{"compound": "Ag2Ti4O9", "space_group": "No. 12", "system": "Ti vacancy defect (Vac_Ti), Wyck. 4i, x/a = 0.3, y/b = 0, z/c = 0.61", "method": "r2SCAN with HSE06 band edges", "remark": "further charges may be stable", "emission FWHM at room temperature for electron capture in charge state -3 [eV]": 0.52}
{"compound": "BaAl(BO3)F2", "space_group": "P-62c", "system": "O on F's site", "method": "r2SCAN with HSE06 band edges", "emission FWHM at room temperature for electron capture in charge state 0 [eV]": 0.83}
{"compound": "In4AsP3", "space_group": "No. 38", "system": "As vacancy defect (Vac_As)", "method": "r2SCAN+rVV10 with HSE06 band edges", "remark": "further charges may be stable", "luminescence band width at room temperature for capture of a hole by the defect with charge -1 [eV]": 0.27}
{"compound": "Si2ON2", "space_group": "Cmc21", "system": "Mo on Si's site", "method": "r2SCAN with HSE06 band edges", "remark": "further charges may be stable", "emission FWHM at room temperature for electron capture in charge state +1 [eV]": 0.70}
{"compound": "Li4InAsO6", "space_group": "C2", "system": "In on As's site", "method": "r2SCAN with HSE06 band edges", "emission FWHM at room temperature for electron capture in charge state -1 [eV]": 0.73}
{"compound": "CuInSiS4", "space_group": "No. 82", "system": "In vacancy defect (Vac_In)", "method": "r2SCAN with HSE06 band edges", "remark": "further charges may be stable", "emission FWHM at room temperature for electron capture in charge state -2 [eV]": 0.28}
{"compound": "K2AgAs3Se6", "space_group": "P21/c", "system": "N on Se's site, site 4e at 0.22 0.09 0.92", "method": "r2SCAN+rVV10 with HSE06 band edges", "emission FWHM at room temperature for electron capture in charge state 0 [eV]": 0.22}
{"compound": "La3ZnAlS7", "space_group": "No. 173", "system": "Zr substitutional on La (Zr_La)", "method": "r2SCAN with HSE06 band edges", "remark": "further charges may be stable", "luminescence band width at room temperature for capture of a hole by the defect with charge 0 [eV]": 0.36}